[r2SCAN+rVV10] manganese iodide (#164): electron band mass = 2.48 m₀
[DFT (r2SCAN)] RaPoO3 (#161): electron band mass = 0.67 m₀
[r2SCAN+rVV10] CuSnTaS5 (#11): electron band mass = 0.57 m₀
[DFT (r2SCAN)] Cs2CuSbCl6 (Fm-3m): electron band mass = 0.36 m₀
[r2SCAN+rVV10] Cd2SbI (#115): electron band mass = 0.12 m₀
[r2SCAN+rVV10] Cs2ZrO3 (Cmcm): electron band mass = 0.92 m₀
[r2SCAN+rVV10] NbSe2Cl2 (#2): electron band mass = 1.52 m₀
[r2SCAN+rVV10] Tl2PtSiSe4 (I4/mcm): electron band mass = 0.41 m₀
[r2SCAN+rVV10] InSnPS (#156): electron band mass = 0.19 m₀
[r2SCAN+D4] MoAsTeSe (#164): electron band mass = 0.96 m₀
[DFT (r2SCAN)] thallium tellurite (#164): electron band mass = 1.62 m₀
[r2SCAN+rVV10] HfSn2S6 (#162): electron band mass = 0.50 m₀